Computed values

At the r2SCAN level, a (011̄5) slab of rhombohedral GaRh₂Fe₂ (space group R3̄m, rhombohedral) (slab: large) shows an O adsorption energy (r2SCAN) of -0.504 eV.
According to r2SCAN, a (041) slab of orthorhombic Ga₃Ca₃Si₂ (space group Cmcm, orthorhombic) has a work function of 2.8 eV.
According to r2SCAN, YZr2N3 (space group P-3m1) has an area-weighted mean surface energy from the Wulff construction of 1.453 J m-2, a relative area of the most exposed facet family in the Wulff construction of 99 %, a flatness of the equilibrium crystal shape of 1, an elongation of the Wulff shape of 1, a sphericity (Wulff construction) of 0.81 and a ΔEf (5 nm particle) of -1.785 eV/atom.
At the r2SCAN level, AgGaTe2 (space group I-42d) shows a calculated direct band gap of 0.74 eV and a calculated electronic band gap Eg with SOC included of 0.56 eV. As measured, it has a band gap of 1.32 eV (chalcopyrite, direct).
According to HSE06, Ca2Hf7O16 (space group R-3) has a calculated direct band gap of 6.01 eV.
At the r2SCAN level, a (101) slab of orthorhombic SnPdTb (space group Pnma, orthorhombic) (remark: on (101), S next to Pd and Tb, H to Pd) shows a kinetic barrier to dissociation of surface-bound H₂S with the r2SCAN meta-GGA of 0.17 eV and a transition-state energy ETS for dissociative adsorption of H₂S (r²SCAN) of -0.722 eV.
At the r2SCAN level, GdNiO3 (space group Pnma) shows a volume of 11 Å3/atom.
According to r2SCAN, Sr4ZnSi3 (space group Pmm2) has an average energy of a set of vacancies of 1.24 eV.